Simulation summary

monoclinic HfO2 (P21/c), Ti on Hf's site, net spin 0 μB at charge 0 and 1 μB at charge -1 | DD-r2SCAN (remark: such values missed their lab check) | vertical photoluminescence energy for electron capture at charge 0: 1.45 eV | vertical photoionisation energy for electron release from charge state -1: 3.58 eV
wurtzite gallium(III) nitride (P6_3mc), vacancy on the Ga sublattice, net magnetization 1 μB (q = -2), 0 μB (q = -3) | HSE06 (remark: such energies were too low in their lab check) | vertical photoluminescence energy for electron capture at charge -2: 0.36 eV | vertical photoionisation energy for electron release from charge state -3: 1.56 eV | vertical PL energy, valence band hole captured by the defect at q = -3: 1.65 eV | E_abs for hole photoemission to the valence band from q = -2 (vertical): 2.85 eV
β-Si3N4 (P63/m), P on Si's site next to interstitial H, net spin 1 μB at charge +1 and 0 μB at charge 0 | HSE06 (remark: it has rearranged away from the named sites; one charge is never the lowest (negative U); such energies were too low in their lab check) | vertical photoluminescence energy for electron capture at charge +1: 3.14 eV | vertical photoionisation energy for electron release from charge state 0: 5.63 eV | vertical PL energy, valence band hole captured by the defect at q = 0: 0.14 eV | E_abs for hole photoemission to the valence band from q = +1 (vertical): 2.63 eV
alpha-quartz silicon dioxide (P3_221), interstitial Pt, net magnetization 0 μB (q = +2), 1 μB (q = +1) | HISS (remark: a lower electronic state was found; such values missed their lab check) | vertical photoluminescence energy for electron capture at charge +2: 4.39 eV | vertical photoionisation energy for electron release from charge state +1: 7.89 eV | vertical PL energy, valence band hole captured by the defect at q = +1: 1.08 eV | E_abs for hole photoemission to the valence band from q = +2 (vertical): 4.59 eV
diamond cubic Si (Fd-3m), Pd on Si's site next to interstitial H, net spin 1 μB at charge 0 and 0 μB at charge -1 | DD-r2SCAN (remark: the spin is unsure; such values missed their lab check) | vertical photoluminescence energy for electron capture at charge 0: 0.17 eV | vertical photoionisation energy for electron release from charge state -1: 0.51 eV | vertical PL energy, valence band hole captured by the defect at q = -1: 0.64 eV | E_abs for hole photoemission to the valence band from q = 0 (vertical): 0.98 eV